Simulation summary

rSCAN gives Bi$_2$FeAlO$_6$ (C2/m) (at 8 gigapascals) (remark: doubtful: the result may owe much to the strain of another method's geometry) a calculated band gap E$_g$ of 0.0 eV.

DFT-PBEsol predicts that PtGe3SSe3 (R3m) has a calculated band gap E$_g$ of 0.0 eV.

DFT-PBE gives Al$_2$TaNbO$_8$ (Cm) a m$_e$* of 1.53 m0.

DFT-PBEsol predicts that A15 Mo3Al (Pm-3n) (-2.4% biaxial strain in the (001) plane) has an atomic volume of 14 A^3/atom.

DFT (r2SCAN) gives B3 AlAs a v$_L$ (polycrystal) of 6.061 km s⁻¹, a polycrystalline transverse sound velocity of 3.486 km s⁻¹ and an elastic-constant Debye temperature T$_D$ of 406.1 K. Measurements on it find a longitudinal speed of sound of 5.7 km/s (approximate, derived from GaAs/AlAs superlattice line frequencies with elastic model, along growth axis, Raman folded acoustic phonons) and a Debye temperature of 417 K (cubic, 300 K).

DFT (r2SCAN) gives Si$_4$GeC$_3$ (P$\bar{4}$3m) (remark: doubtful) a near-Fermi-level density of states (DOS, window half-width ≈ 0.2 eV) of 0.079 states/eV per atom.

PET-OMAD-S (machine-learned potential) gives ScIn$_3$N$_4$ (Pm$\bar{3}$m) a v$_L$ (polycrystal) of 6.592 km s⁻¹, a polycrystalline transverse sound velocity of 3.789 km s⁻¹ and an elastic-constant Debye temperature T$_D$ of 543.3 K.

DFT-PBEsol gives YScInN$_3$ (C2/m) (at 4 gigapascals) a m$_e$* of 0.39 m0.

PET-OMat-S (machine-learned potential) gives CoGe (F-43m) a heat of formation of 0.5 eV per atom.

DFT-PBE predicts that AgHgAsS$_3$ (Cc) (+0.5% equibiaxial strain in (001)) has a m$_e$* of 0.52 m0.

PET-MAD-S 1.6+D3(BJ) (machine-learned potential) predicts that SnGeF$_8$ (C2/m) has a G$_{VRH}$ of 45.64 GPa, a Young's modulus (Voigt–Reuss–Hill average) of 106.7 GPa and a VRH Poisson's ratio of 0.169.

DFT-PBEsol predicts that Sn$_3$SSe$_2$ (Cmmm) ([100], [001] shear strain component = +3.6%) has an elastic strain energy of 1.874 meV atom⁻¹ and a σ$_{shear}$ of 0.652 GPa.

DFT-PBE gives MnNi$_3$ (Pm$\bar{3}$m) (+1.6% equibiaxial strain in (110)) a D(E$_F$) of 1.125 states/eV per atom, a mean Fermi speed of 2.431 10⁵ m/s, a spin polarization P close to the Fermi level of 6.55 % and a max. atomic spin moment m$_s$ of 3.002 μB. Experiment gives unstrained MnNi3 (Pm-3m) an ordered moment of 3.2 μB (for Mn, ordered alloy).

PBE+D3(BJ) gives ZrGeTe (P4/nmm) (+2.4% [001] uniaxial strain) (remark: without LO-TO splitting) an ω$_{max}$(Γ) of 238 cm-1.

GFN1-xTB (tight binding) gives a sheet of WMoSe4 a calculated band gap E$_g$ of 1.6 eV.

DFT-PBE gives Nb$_4$WSi (P4/mcc) a mass density of 9.181 g cm⁻³, a mean nearest-neighbour distance of 2.641 angstrom, a length of lattice vector a of 6.372 angstrom, a lattice constant c of 5.199 angstrom and an average W-site bond length (10 nearest neighbors) of 2.762 angstrom.

DFT-PBEsol gives a nanosheet of Bi$_2$S$_3$ an electron affinity χ of 4.5 eV.

DFT-PBEsol predicts that CoCuIn$_2$ (P4/mmm) (remark: not the ground state; without LO-TO splitting) has an ω$_{max}$(Γ) of 183 cm-1.

DFT (LDA) predicts that GeCSi$_4$N$_8$ (R3m) has a mass density of 4.407 g cm⁻³, a mean nearest-neighbour distance of 1.678 angstrom, a length of lattice vector a of 5.490 angstrom, a lattice constant c of 13.38 angstrom and an average C-site bond length (6 nearest neighbors) of 1.913 angstrom.

GFN1-xTB (tight binding) predicts that SnSi$_3$Ge$_4$ (P$\bar{4}$3m) has an atomic volume of 24 A^3/atom.

DFT (LDA) gives Cs$_3$Sb (Fm$\bar{3}$m) (at 2 gigapascals) a calculated band gap E$_g$ of 0.8 eV. Experimentally, Cs3Sb (DO3, Fm-3m) at ambient pressure has a band gap of 1.6 eV.

DFT-PBEsol predicts that Ge$_2$Si (Imm2) has a length of lattice vector a of 3.965 angstrom, a lattice constant b of 11.87 angstrom, a lattice constant c of 5.590 angstrom, a mass density of 4.375 g cm⁻³, a mean nearest-neighbour distance of 2.413 angstrom and a shortest Si nearest-neighbor distance of 2.405 angstrom.

PET-OMat-S (machine-learned potential) predicts that AlCu (R-3m) (-1.2% uniaxial strain along [0001]) has a lowest optical-branch frequency at the BZ center (negative for an imaginary mode) of 167.8 cm-1.

DFT-PBEsol predicts that a nanosheet of TaS$_2$ (+2% in-plane biaxial strain) has a near-Fermi-level density of states (DOS, window half-width ≈ 0.2 eV) of 0.762 states/eV per atom, an elastic strain energy of 12.27 meV atom⁻¹ and an avg. in-plane σ$_{2D}$ (tension > 0) of 3.096 N/m.